Crystal & Case & Theory & Remark & Minimum Ru–Al bond length [angstrom] & Longest Ru–Al bond length [angstrom] & d$_{min}$(Ru–Ru) [angstrom] & Length of the longest ruthenium–ruthenium bond [angstrom] & Ru–Cl(ads) bond length [angstrom] \\
\hline
bare RuAl(110) & surface Ru atom (bonded to 6 Al and 4 Ru, and to Cl of the adsorbate; 0.1 Å above the adsorbate-free surface's top heavy atom; one of 2 alike) beside intact adsorbed SiMeCl3, coverage 1.00 per nm² & r²SCAN+rVV10 & at best metastable, as a reacted form is lower & 2.58 & 2.62 & 2.97 & 3.04 & 2.61 \\